compound & case & functional & remark & ionization potential [eV] \\
\hline
PtAsF & sheet, +3% uniaxial strain in its plane, at right angles to a shortest lattice vector & PBEsol & doubtful & 6.03 \\